Ag at the Σ11 (113)[1-10] symmetric tilt grain boundary in fcc Rh, 1.19 solute atoms per nm²; r2SCAN (remark: this method missed its lab check); segregation energy from its most stable site in bulk Rh (negative if bound) (most stable site) -0.37 eV
MgO [Fm-3m], complex of Sc incorporated on the Mg sublattice and F incorporated on the O sublattice (ScMg–FO), in its lowest form at each charge; HSE06 (remark: the pair may not be bound; not checked against measurements); lowest principal value of the elastic dipole (positive if it expands the crystal) (charge +2, Fermi level at the valence band top) 8.7 eV; middle principal value of the elastic dipole (positive if it expands the crystal) (charge +2, Fermi level at the valence band top) 8.8 eV; highest principal value of the elastic dipole (positive if it expands the crystal) (charge +2, Fermi level at the valence band top) 8.8 eV
otherwise H-capped (2×2) AlN(0001) bearing adatoms of nitrogen, reaction OH* + H* → H2O(g) (recombinative desorption) at an adatom and the nearest rest atom (N-H and Al-OH), 1.00 nm² cell; ωB97M-V//r2SCAN+rVV10 (remark: r2SCAN+rVV10 missed its lab check on barriers; the saddle may be that of another motion); activation barrier 2.91 eV
the reaction Si2Cl6* → SiCl2SiCl3* + Cl* on Co/Si-terminated CoSi(100) precovered with 3.4 CO per nm², 1.17 nm² cell; harmonic transition-state theory on RPBE//rev-vdW-DF2 (remark: may be too fast, as any rise to the separated fragments isn't counted; the reactant is unbound in this method, so this means little); log10 of the forward rate constant in s⁻¹ (200 °C) 11.8; log10 of the forward rate constant in s⁻¹ (300 °C) 11.9; log10 of the forward rate constant in s⁻¹ (400 °C) 12.0
lutetium-doped tetragonal HfO<sub>2</sub> (space group P42/nmc) with Lu on 6.25% of its cation sites and compensating vacancies on 1.56% of its O sites, clamped to the polar phase's (111) plane at +2% biaxial strain, in its own lowest orientation, one quasi-random Hf30Lu2O63 cell; r2SCAN+rVV10 (remark: the tetragonal cell is distorted, and is tetragonal only on average); mean Born effective charge of Lu 3.89 e; mean Born effective charge of Hf 5.17 e; mean Born effective charge of O -2.58 e
Mo(CO)6 at Si-terminated MoSi2(112) (tetragonal polymorph) precovered by 4.8 CH3 per nm², 1.65 nm² cell; RPBE//rev-vdW-DF2 (remark: the same calculation in rev-vdW-DF2 missed its lab check on clean surfaces; an adsorbed state may be short-lived; it binds differently on the clean surface); change in adsorption energy from the clean surface (positive if weaker) -0.79 eV
4H-SiC, Ir incorporated on the C sublattice (IrC), 4H polytype, quasi-cubic (k) C site, charge -1, Ir relaxed off the site, no free-carrier scattering, 1e20 defects/cm³, averaged over directions; PBEsol (partly with r2SCAN force constants) + T-matrix and Boltzmann transport (remark: the same calculation in r2SCAN missed its lab check on dopants that give free carriers; the defect's scattering is probably a little low; from a small supercell, whose images affect the defect strongly); lattice thermal conductivity at 300 K (with only the defect's force-constant change) 216 W/(m K)
Si dangling bond back-bonded to three Si atoms near the SiO<sub>2</sub>/Si(001) interface (model 3), 0.8 Å into the Si from interface 2, total charge 0, reaction: Si• + H2O → Si-OH + H; r2SCAN+rVV10 (remark: one path at one site in one model; the bonds that change differ from those named; the released atom ends up bonded, not free; an end point may not be fully relaxed; the path dips below its end; the products have a lower arrangement; not checked against measurements); energy of the final state relative to the neutral dangling bond alone and H2O in the gas -0.22 eV
gaseous La(NMe2)3, name: tris(dimethylamido)lanthanum; binary-encounter-Bethe (BEB) theory on G0W0 levels//ωB97X-D3(BJ) (remark: not checked against measurements); peak total electron-impact ionization cross section 33.8 Å²; electron energy at the peak of the ionization cross section 70 eV
the aqueous cleavage of the Si-C bond of SiF3-CH2Si(OH)3 (a cluster model of SiC or SiCO) by water, 3 further explicit waters, in pure water, an alternative to the lowest path found, associative path; PBE0-D3(BJ)/SMD//B3LYP-D4 (remark: this method missed its lab check); Gibbs energy barrier at 25 °C (largest rise from the reactants or any minimum reached first) 148.0 kJ/mol
clean (1-102) face of Al<sub>2</sub>O<sub>3</sub> in the alpha phase, O atom (bonded to H and C, and to Al of the surface; donating an H bond to O) of intact adsorbed MeOH, coverage 0.82 per nm²; r2SCAN on r2SCAN+rVV10 geometries; Bader charge of O (ground state) -1.32 e; Bader charge of O (with the core hole, counting its charge) -0.79 e; adsorbate's gain of Bader electrons with the core hole (which overstates the charge transfer) 0.18
oxygen interstitial close to the amorphous HfO<sub>2</sub>/amorphous InGaZnO<sub>4</sub> interface, 4.5 Å into the amorphous InGaZnO4 from interface 2, bonded to 2 O at charge +2, bonded to 1 In + 2 Zn at charge -2; HISS (remark: one site in one model; shallow levels aren't counted; the defect moves or rebonds away from this site; its depth differs with its charge); stable charge with the Fermi level at the VBM of amorphous InGaZnO4 2 e; stable charge with the Fermi level at the CBM of amorphous InGaZnO4 -2 e
zinc blende GeSi, C interstitial (C<sub>i</sub>), ordered model, charge +1, 1 unpaired electron, no free-carrier scattering, 1e20 defects/cm³; r2SCAN + T-matrix and Boltzmann transport (remark: this method missed its lab check on dopants that give free carriers; leaves out scattering by the defect's spin or reorientation; the real, disordered material conducts heat much less well); lattice thermal conductivity at 300 K (free paths limited by boundaries to 20 nm) 7.77 W/(m K); lattice thermal conductivity at 300 K (free paths limited by boundaries to 100 nm) 15.5 W/(m K); lattice thermal conductivity at 300 K (free paths limited by boundaries to 1000 nm) 26.1 W/(m K)
reaction Ir(C2H4)2(acac)* → Ir(CH3C(O)CC(CH3)O)(C2H4)2* + H* on Ir(111) precovered with 7.4 O per nm², 1.61 nm² cell, acac: acetylacetonate; r2SCAN+rVV10//rev-vdW-DF2 (remark: the same calculation in rev-vdW-DF2 missed its lab check on clean surfaces' barriers; it binds differently on the clean surface); energy of the transition state less that on the clean surface, both relative to the gas 1.57 eV
ZrC [Fm-3m], dissolved Ge, rich limits set by the pure elements or spontaneous vacancies, ignoring other compounds; RPBE on r2SCAN geometries (remark: the same calculation in r2SCAN missed its lab check); equilibrium activation energy of diffusion by C vacancies, from its most stable site (Zr-rich) 2.62 eV; equilibrium activation energy of diffusion by C vacancies, from its most stable site (C-rich) 3.50 eV
gas-phase dissociative ionization e⁻ + Ti(vinyl)(NMe2)3 → Ti(vinyl)(NMe2)2 + NMe2⁺ (rearranged) + 2 e⁻; PBE0-D3(BJ)//ωB97X-D3(BJ) (remark: not checked against measurements); thermochemical threshold energy at 0 K 9.19 eV
amorphous Ga-Zn oxide (Ga:Zn = 1:1), O atom (bonded to 2 Ga and 1 Zn at 1.84 to 1.91 Å), defect-free, quenched sample 5; r2SCAN (remark: such values missed their lab check; a learned potential made the glass); quadrupole coupling C_Q of ¹⁷O 5.97 MHz; field-gradient asymmetry η 0.12
gaseous Nb(OEt)4, name: tetraethoxoniobium; G0W0@ωB97X-D3(BJ)//ωB97X-D3(BJ) (remark: not checked against measurements); binding energy of occupied level 19 (counted from the highest, with levels of like energy grouped) 20.1 eV; binding energy of occupied level 20 (counted from the highest, with levels of like energy grouped) 23.8 eV; binding energy of occupied level 21 (counted from the highest, with levels of like energy grouped) 29.7 eV
surface reaction SiHCl<sub>3</sub>* → SiHCl<sub>2</sub>* + Cl* on NiSi (111), Ni/Si-terminated, carrying 6.9 Cl per nm² beforehand, 1.16 nm² cell; harmonic transition-state theory on rev-vdW-DF2 (remark: this method missed its lab check on clean surfaces' barriers; the layer rearranges into a higher form than its reference, and a lower one may exist); log10 of the forward rate constant in s⁻¹ (200 °C) -9.3; log10 of the forward rate constant in s⁻¹ (300 °C) -5.7; log10 of the forward rate constant in s⁻¹ (400 °C) -3.1; log10 of the backward rate constant in s⁻¹ (300 °C, per site at unit coverages) -1.9; log10 of the reaction probability per collision from the gas (300 °C, if the layer doesn't block it) -18.7
Mo [Im-3m], ordered alloy with Cd substituting for 1 of 16 Mo atoms, neutral Mo15Cd cell of symmetry Pm-3m, in tension along [100], other stresses relaxed; r2SCAN; true tensile stress (at 12.5% tensile strain) 23.2 GPa; true tensile stress (at 13.8% tensile strain) 22.7 GPa; true tensile stress (at 15% tensile strain) 22.3 GPa
Pd<sub>2</sub>Al<sub>3</sub> [P-3m1], C at a vacancy of Pd near Pd on Al's site, replacing one 2d Al atom; r2SCAN + defect scattering theory (remark: not checked against measurements; less reliable, as a host atom has left its site); residual resistivity in the dilute limit (averaged over directions) 42.7 μΩ cm per at.%; residual resistivity in the dilute limit (along a) 33.4 μΩ cm per at.%; residual resistivity in the dilute limit (along c) 61.4 μΩ cm per at.%
Si(OH)<sub>2</sub>F-CH<sub>2</sub>SiH<sub>3</sub> Si-C bond oxidation by the anion HO<sub>2</sub>⁻ in aqueous solution, cluster model of SiC or SiCO, 3 further explicit waters, etchant at 1 mol/L, multistep oxidation; ωB97M-V/C-PCM//B3LYP-D4 (remark: this method missed its lab check; the change with temperature is unreliable; probably too high, as this functional overestimates saddles with a long O-O bond); log10 of the Eyring rate per bond in s⁻¹ (80 °C, 1 mol/L of etchant) -6.5
fluorinated m-HfO<sub>2</sub>(-111) with 18.3 F/nm², reaction Hf(tfac)4* → Hf vacancy + Hf(tfac)4(g) (tfac = trifluoroacetylacetonate) at a top Hf atom (originally bonded to 6 F; already out on the surface, 6.3 Å from its lattice site), in a rebuilt form of the surface, 1.31 nm² cell; ωB97M-V//r2SCAN+rVV10 (remark: not checked against measurements; crowded by its periodic images; includes a rearrangement of the surface; the surface has many rebuilt forms, and lower ones may exist; the surface is metastable, as it has a lower form); desorption energy of the etch product 3.59 eV
the reaction Ru(EtCp)2* → Ru(cyclo[C(CHCH3)CHCHCHCH])(EtCp)* + H* on Ru(0001) precovered with 7.5 CO per nm², 1.59 nm² cell; RPBE//rev-vdW-DF2 (remark: any barrier to entering the layer is left out); energy of the transition state relative to the gas-phase reactant 2.44 eV
one CO molecule on free-standing monolayer h-BN with a triangular 16-atom hole (ten B and six N) whose 12 rim atoms are replaced by O, the relaxed defect's two sides differ, and one is called the upper; RPBE-D3(0) on r2SCAN+rVV10 geometries (remark: r2SCAN+rVV10 missed its lab check on the few such cases measured); adsorption energy (in its physisorption well on the upper side, negative if bound) -0.124 eV
luzonite Ga3AlAs4 [P-43m], Bi on As's site, an ordered alloy; HSE06; only stable charge 0.00 e
CoAl [Pm-3m], under a constant hydrostatic tension of 2 GPa, in tension along [111], other stresses relaxed, stress and strain counted from the hydrostatic state; r2SCAN (remark: run without spin, though a magnetic state lies lower at the highest stress); transverse strain (perpendicular to the load and to [1-10], at 1% tensile strain) -0.2 %; transverse strain (perpendicular to the load and to [1-10], at 2.5% tensile strain) -0.4 %; transverse strain (perpendicular to the load and to [1-10], at 5% tensile strain) -0.9 %; transverse strain (perpendicular to the load and to [1-10], at 7.5% tensile strain) -1.3 %; transverse strain (perpendicular to the load and to [1-10], at 10% tensile strain) -1.7 %; transverse strain (perpendicular to the load and to [1-10], at 12.5% tensile strain) -2.2 %
reaction of H<sub>3</sub>PO<sub>4</sub>(aq) with the low-k SiOCH model cluster Si(CH<sub>3</sub>)(OH)<sub>2</sub>-OSiH<sub>3</sub> that cleaves the Si–O bond, no further explicit waters, etchant at 1 mol/L, direct path with no adduct; ωB97M-V/SMD//B3LYP-D4 (remark: this method missed its lab check; the change with temperature is unreliable); Gibbs energy barrier at 80 °C (largest rise from the reactants or any minimum reached first) 109.5 kJ/mol; log10 of the Eyring rate per bond in s⁻¹ (80 °C, 1 mol/L of etchant) -3.3; Gibbs energy barrier at 160 °C (largest rise from the reactants or any minimum reached first) 124.7 kJ/mol; log10 of the Eyring rate per bond in s⁻¹ (160 °C, 1 mol/L of etchant) -2.1
F at a regular Si–Si bond near the interface of SiO<sub>2</sub> on relaxed (unstrained) Si<sub>0.5</sub>Ge<sub>0.5</sub>(001), 0.7 Å into the Si0.5Ge0.5 from interface 2; HSE06 (remark: one site in one model; this method missed its lab check); isotropic Si-29 hyperfine coupling of the atom with the most spin (charge state 0) -433.5 MHz
bare Cu(110) surface, band of the rock of CH3 bonded to N (the highest in wavenumber of 4 such; one mode per cell) at the reacting site after the step SiMe3(NMe2) → SiMe3* + NMe2*, 1.1 nm² cell; PBEsol (remark: not checked against measurements; the product may have lower forms); infrared intensity (per cell, field normal to the surface) 0.2 km/mol
(0001)-oriented hexagonal La<sub>2</sub>O<sub>3</sub> with a hydroxylated surface carrying 10.0 OH sites per nm², surface O atom (bonded to O and 5 La; 3.5 Å below the adsorbate-free surface's top heavy atom) beside reacted F2 (split into 2 × F (on La)), coverage 0.83 per nm²; r2SCAN ΔSCF on r2SCAN+rVV10 geometries (remark: its lab check passed, but had no case like this; one of several forms of this termination; the surface is metastable, as it has a lower form; the substrate's O line converged slowly; other products may be lower; a little less sure, as it converged slowly); core-level O 1s binding-energy shift (relative to the substrate's own line) 3.08 eV; final-state (screening) part of the O 1s shift (relative to the substrate's own line) 0.43 eV
beta-Si<sub>3</sub>N<sub>4</sub> [P6<sub>3</sub>/m], complex of a vacant N site and C incorporated on the N sublattice (VN–CN), on the N site with 3 Si neighbours at a mean 1.73 Å and the N site with 3 Si neighbours at a mean 1.74 Å, net spin 1 μB at charge +1 and 0 μB at charge 0, in a metastable form at charge +1; DD-r2SCAN + one-dimensional multiphonon theory with HSE06 coupling (remark: one charge is never the lowest (negative U); one vibration describes it poorly; such values missed their lab check badly, and real capture can be far faster); direct multiphonon capture cross-section at 300 K (hole capture at charge 0) 6.3e-16 cm²